DFT results

D03 Fe3Ga (space group Fm-3m), +4.5% shear strain between [001] and [110] by r2SCAN -> mean nearest-neighbour distance 2.454 Å, shortest Fe–neighbor distance in the first coordination shell 2.453 Å, longest Fe–X distance (X = first-shell neighbor) 2.566 Å
Au3VTe4 (space group P-43m) by r2SCAN -> V/N 30.5 Å3/atom
HfZrPtSe6 (space group P3m1), -0.5% equibiaxial strain in (0001) by sX-LDA (remark: doubtful: the gap is so narrow that the bands may be crossed or inverted) -> calculated bandgap 0.09 eV
Cd2Pb3S3Se2 (space group Imm2) by HSEsol -> calculated bandgap 1.44 eV
LaTiAu2Ga (space group I-4m2) by HISS (remark: without LO-TO splitting) -> ω_max(Γ) 214 1/cm
Mg2SiGeAs4 (space group I-4) by PBEsol -> hole effective mass (harmonic mean over directions) 0.197 m0, arithmetic mean of the Voigt and Reuss shear moduli 25.91 GPa, VRH-averaged elastic modulus E 67.91 GPa, highest Γ-point phonon frequency of the simulation cell 381.4 1/cm, alloy formation enthalpy from the I-42d parent compounds MgSiAs2 and MgGeAs2 -0.416 meV/atom, Voigt-Reuss-Hill Poisson ratio ν_VRH 0.310
In3Al3P2Sb4 (space group P3m1) by B1WC -> V/N 28.3 Å3/atom
HfTaF6 (space group Fm-3m), in the HfVF6 lattice by SCAN (remark: doubtful: a missing or small moment may come from starting with too little spin, or none) -> density of states within about 0.2 eV of the Fermi energy 0.962 states/eV per atom
In3AlAs2P2 (space group Cmm2) by HSE06 -> V/N 25.6 Å3/atom
GaScIn2N4 (space group Cm), +1% equibiaxial strain in (100) by PBEsol -> lowest Γ-point phonon frequency excluding acoustic modes (imaginary reported as negative) 84.65 1/cm
Sr2SeTe (space group P4/mmm) by HSE06 -> calculated minimum direct band gap 2.702 eV
SrTaN2 (space group R-3m), in the CaTaN2 lattice by PBEsol -> density of states within about 0.2 eV of the Fermi energy 0.319 states/eV per atom, mean carrier speed at the Fermi energy 6.084 10⁵ m/s, ħω_p (directional average) 5.555 eV, in-plane Drude plasma frequency 5.817 eV, Drude plasma energy ħω_p along the c axis 4.991 eV, ρ × λ (directional average) 10.94 10⁻¹⁶ Ω m²
BaGa2Si2 (space group P-3m1) by PET-OMat-S (machine-learned potential) -> V/N 25.0 Å3/atom
LaScNi2Sn2 (space group P-3m1) by HSE06 (remark: without LO-TO splitting) -> ω_max(Γ) 233 1/cm
SrGa4O7 (space group C2/c), uniaxially strained by +0.75% along [010] by HSE06 -> calculated minimum direct band gap 4.355 eV
Mg3ZnO4 (space group Pmmm), +1.2% biaxial strain in the (001) plane by r2SCAN -> lattice parameter a 3.021 Å, lattice parameter b 4.264 Å, lattice parameter c 5.927 Å, mass per unit volume 4.400 g/cc, mean nearest-neighbour distance 2.109 Å, shortest Mg–neighbor distance in the first coordination shell 2.092 Å